DFT results

[GFN1-xTB (tight binding)] Al10As5P3Sb2 [Pm] (remark: doubtful: it includes the strain energy of another functional's geometry): alloy formation enthalpy from the R3̄m parent compounds Al₅As₄Sb and Al₅P₄Sb = -42.56 meV per atom